Computed values

Within r²SCAN, Al3In4PAs6 [R3m] is found to have a unit cell dimension a of 4.162 Å and a cell length c of 71.62 Å.